GGA-PBEsol gives In6Zr9N13 (space group P-3m1) an enthalpy of formation of -1.22 eV per atom.
r²SCAN predicts that Cu₂SiS₃ (space group No. 44) has a shear modulus of 38 GPa and a modulus of elasticity in tension of 101 GPa.
r²SCAN predicts that nickel silicide (Ni₂₅Si₉) (space group No. 147) has an rms group velocity of electrons at the Fermi energy of 1.99 10⁵ m/s, a Drude plasma frequency for E ∥ a of 2.47 eV, a plasma frequency ωp along b of 2.47 eV and a plasma frequency ωp along c of 2.00 eV.
r2SCAN+rVV10 predicts that ordered Cd₀.₅Zn₀.₅Se₀.₅S₀.₅ (space group No. 24) has an atomic volume of 23.6 Å³ per atom.